Simulation summary

compound  symmetry  method  result
AcAuAsH  P3m1, trigonal  r2SCAN meta-GGA  average Bader volume per Ac atom 24.5 Å^3; average Bader volume per Au atom 23.6 Å^3; average Bader volume per As atom 25.7 Å^3; average Bader volume per H atom 6.7 Å^3
La$_{4}$RuZn intermetallic  C2/c, monoclinic  r2SCAN meta-GGA  average Bader volume per La atom 30.1 Å^3; average Bader volume per Ru atom 34.9 Å^3; average Bader volume per Zn atom 36.3 Å^3
Ti4VAl3  Pmma  r2SCAN meta-GGA  average Bader volume per Ti atom 13.2 Å^3; average Bader volume per V atom 17.3 Å^3; average Bader volume per Al atom 19.8 Å^3
Hf$_{2}$FeNiBi$_{2}$ intermetallic  I$\bar{4}$2d, tetragonal  r2SCAN meta-GGA  average Bader volume per Hf atom 15.7 Å^3; average Bader volume per Fe atom 16.2 Å^3; average Bader volume per Ni atom 16.5 Å^3; average Bader volume per Bi atom 26.9 Å^3
BaRh$_{2}$In$_{2}$ intermetallic  I4/mmm, tetragonal  r2SCAN meta-GGA  average Bader volume per Ba atom 26.6 Å^3; average Bader volume per Rh atom 23.8 Å^3; average Bader volume per In atom 23.0 Å^3
Ba$_{4}$GaSbO$_{8}$  Cmmm, orthorhombic  r2SCAN meta-GGA  average Bader volume per Ba atom 23.4 Å^3; average Bader volume per Ga atom 7.4 Å^3; average Bader volume per Sb atom 8.8 Å^3; average Bader volume per O atom 13.9 Å^3
LaNiPdP$_{2}$ (lanthanum nickel palladium phosphide)  P4/nmm, tetragonal  r2SCAN meta-GGA  average Bader volume per La atom 19.5 Å^3; average Bader volume per Ni atom 11.9 Å^3; average Bader volume per Pd atom 16.9 Å^3; average Bader volume per P atom 17.3 Å^3
Sc$_{6}$MgPt$_{5}$ intermetallic  Immm, orthorhombic  r2SCAN meta-GGA  average Bader volume per Sc atom 10.7 Å^3; average Bader volume per Mg atom 6.9 Å^3; average Bader volume per Pt atom 29.5 Å^3
Sr$_{3}$Ga$_{8}$ intermetallic  Immm, orthorhombic  r2SCAN meta-GGA  average Bader volume per Sr atom 20.0 Å^3; average Bader volume per Ga atom 24.6 Å^3
YIn5  Cmmm  r2SCAN meta-GGA  average Bader volume per Y atom 17.9 Å^3; average Bader volume per In atom 26.6 Å^3
Eu$_{2}$GeMoO$_{8}$  I$\bar{4}$, tetragonal  r2SCAN meta-GGA  average Bader volume per Eu atom 14.3 Å^3; average Bader volume per Ge atom 7.3 Å^3; average Bader volume per Mo atom 9.4 Å^3; average Bader volume per O atom 13.0 Å^3
CoSbAs  P2$_{1}$/c, monoclinic  r2SCAN meta-GGA  average Bader volume per Co atom 12.0 Å^3; average Bader volume per Sb atom 21.7 Å^3; average Bader volume per As atom 18.9 Å^3
La$_{5}$NiAg$_{2}$ intermetallic  Pbam, orthorhombic  r2SCAN meta-GGA  average Bader volume per La atom 28.9 Å^3; average Bader volume per Ni atom 26.6 Å^3; average Bader volume per Ag atom 35.8 Å^3
Y$_{5}$Ir$_{2}$Ga intermetallic  I4/mcm, tetragonal  r2SCAN meta-GGA  average Bader volume per Y atom 18.2 Å^3; average Bader volume per Ir atom 33.0 Å^3; average Bader volume per Ga atom 38.8 Å^3
C4S3Cl4  P-1  r2SCAN+rVV10  average Bader volume per C atom 9.4 Å^3; average Bader volume per S atom 22.6 Å^3; average Bader volume per Cl atom 29.3 Å^3
Tl3Y3HfS8  R-3m  r2SCAN+rVV10  average Bader volume per Tl atom 30.2 Å^3; average Bader volume per Y atom 14.4 Å^3; average Bader volume per Hf atom 12.5 Å^3; average Bader volume per S atom 30.3 Å^3